Computed values

PBEsol predicts that copper chromium selenide (CuCr₅Se₈) in F-43m, cubic has an average volume per atom of 19.7 A^3/atom.

LDA predicts that Ag8Pb in I4/mmm has an average volume per atom of 17.1 A^3/atom.

PBEsol predicts that Cd₂Zn₃S₄Te in R3m, rhombohedral has a lowest ω_opt(Γ) (< 0 if imaginary) of 20.69 1/cm, a R at 589 nm of 24.56 %, a refractive index at 589 nm of 2.952, an imaginary part of the refractive index at 589 nm of 0.184, a refractive index at 193 nm of 1.865 and an imaginary part of the refractive index at 193 nm of 1.944.

r2SCAN+D3(BJ)-ATM gives SnVS4 in P-3m1 a heat of formation of -0.77 eV per atom.

AM05 predicts that BaLa2O2 in I4/mmm (+2% biaxial strain in the (110) plane) (remark: doubtful: it relaxed to a cell whose proportions differ from the given one's by over 8%) has a density of states N(E) averaged over approximately EF ± 0.2 eV of 1.094 states/eV per atom, an E_strained − E_unstrained of 3.557 meV atom⁻¹ and a direction-averaged in-plane stress σip (positive for tension) of 1.100 GPa.

MACE-MPA-0 (machine-learned potential) predicts that intermetallic PtPd₂Al in Fmmm, orthorhombic (-1% [100] uniaxial strain) has an average volume per atom of 15.1 A^3/atom.

vdW-DF2 predicts that BaTa₂As₂O₁₁ in R-3m, rhombohedral (+3% [1-100]/[11-20] shear strain) has a computed VBM–CBM gap of 2.87 eV.

MGGAC gives intermetallic MoCo in Pm-3m, cubic (keeping the TiCo lattice) a density of states N(E) averaged over approximately EF ± 0.2 eV of 0.772 states/eV per atom, a mean carrier speed at the Fermi energy of 5.198 10⁵ m/s, a spin polarisation of the electronic states near the Fermi level of 16.69 % and a maximum spin magnetic moment on a single atom of 1.839 μ_B.

PBEsol predicts that rubidium thallium chloride (Rb₂TlCl₅) in I4mm, tetragonal has an average volume per atom of 33.1 A^3/atom.

PBEsol gives silver copper indium telluride (Ag₃CuIn₄Te₈) in P-4, tetragonal an average volume per atom of 32.1 A^3/atom.

r2SCAN gives intermetallic Fe₄Ni₃ in I4/mmm, tetragonal (-3.6% [001] uniaxial strain) a net magnetization of 1.89 Bohr magnetons per atom.

AM05 predicts that GeTiO₃ in P4mm, tetragonal (at p = 16 GPa) has a hole effective mass (harmonic mean over directions) of 0.505 m_0.